DFT results

When the (11-20) surface of wurtzite MgTe (P63mc) (6.9 Å film) is calculated with DFT (PBE), the electron affinity is 3.13 eV.
When a neutral O monovacancy (V_{O}) (next to 2 Hf) in hafnium zirconium oxide Hf3ZrO8 (P-42m, #111) (supercell size: 24 atoms, reference: pure elements) is calculated with DFT (PBE), the ΔEf is 6.12 eV.
When the Co-Ag-Cu compound Co9Ag2Cu (Pm, #6) is calculated with DFT (PBEsol), the unit-cell edge length a is 6.008 angstrom, the lattice parameter b is 2.546 angstrom, the lattice parameter c is 9.428 angstrom, the density is 9.688 g/cm^3, the mean NN distance is 2.421 angstrom and the cell angle beta (conventional cell) is 105.8 degrees.
When Re36SeN11 (R32, #155) is calculated with DFT (PBEsol), the unit-cell edge length a is 9.780 angstrom and the lattice parameter c is 21.47 angstrom.